According to DFT (r2SCAN), Ti4VOs2Cu (P4/mmm) (no spin) has an energy of formation of -0.43 eV/atom.

According to DFT-PBE, orthorhombic OsSiTa (Ima2) has an energy of formation of -0.52 eV/atom.

According to DFT (r2SCAN), tetragonal MgMoO$_{6}$Sr$_{2}$ has an energy of formation of -2.90 eV/atom.

At the DFT-PBE level, rhombohedral BrDyS (R$\bar{3}$m) shows an energy of formation of -1.97 eV/atom.